DFT results

Within GGA-PBE, PdAuSn8 (C222) is found to have a formation energy of -0.15 eV per atom.

In4TeSe2S (P3m1) was studied in PET-MAD-S 1.6+D3(BJ) (machine-learned potential), where its formation energy equals -0.62 eV per atom.

AgAlTe2 (R3m) was studied in MACE-MPA-0 (machine-learned potential), where its formation energy equals -0.27 eV per atom.

Fe2CoPd3Ni2 (Amm2) was studied in PET-OMat-S (machine-learned potential), where its formation energy equals -0.04 eV per atom.

Gd2Ta2O7Cl2 (C2/m) was studied in PBE+U, where its formation energy equals -3.44 eV per atom.

Within r2SCAN+rVV10, SrAl2ZrO6 (P4/mmm) is found to have a formation energy of -3.30 eV per atom.

Within GGA-PBE, Mo2CoPtSi2 (R-3m) (remark: doubtful: it includes the strain energy of another functional's geometry) is found to have a formation energy of 0.18 eV per atom.

Within r²SCAN, B1 NbC is found to have a formation energy of -0.69 eV per atom. Measurements on it find a formation enthalpy of -33 kcal/mol (NaCl type, 298 K).

Al4C2Sn (R3m) was studied in r²SCAN, where its formation energy equals 0.05 eV per atom.

Within GGA-PBEsol, BiRuO3 (Pm-3m) is found to have a formation energy of -0.77 eV per atom.

AuScTe2 (P-3m1) was studied in DFT-LDA, where its formation energy equals -0.70 eV per atom.

ScGa2BP4 (Pm) was studied in GGA-PBE, where its formation energy equals -0.30 eV per atom.

Within PET-OMat-S (machine-learned potential), HfTa3C4 (C2/m) is found to have a formation energy of -0.76 eV per atom.

Within PBE+U, CdCr2B2O7 (Pmn2_1) is found to have a formation energy of -2.29 eV per atom.

Within GGA-PBE, GeSi2 (Imm2) is found to have a formation energy of 0.02 eV per atom.

Within MACE-MPA-0 (machine-learned potential), PbGe2C (R3m) is found to have a formation energy of 0.67 eV per atom.

Within SevenNet-l3i5 (machine-learned potential), CdMnS2 (P-3m1) (remark: not the ground state) is found to have a formation energy of -0.51 eV per atom.

Cu2InAlTe4 (I-4) was studied in r²SCAN (remark: doubtful: it includes the strain energy of another functional's geometry), where its formation energy equals -0.40 eV per atom.

Within revTPSS, MgSiNi3 (Pm-3m) is found to have a formation energy of 0.14 eV per atom.

Co2NI (P3m1) was studied in MACE-MPA-0 (machine-learned potential), where its formation energy equals 0.32 eV per atom.

Within GGA-PBEsol, GaAl3O6 (R32) is found to have a formation energy of -2.80 eV per atom.

RbHf2PCl6 (P4/mmm) was studied in GGA-PBE (remark: doubtful: it includes the strain energy of another functional's geometry), where its formation energy equals -0.94 eV per atom.

AlSbO3 (Pm-3m) was studied in MACE-MPA-0 (machine-learned potential), where its formation energy equals -1.98 eV per atom.

Within DFT-LDA, K2CdSe2O6 (R-3m) is found to have a formation energy of -1.55 eV per atom.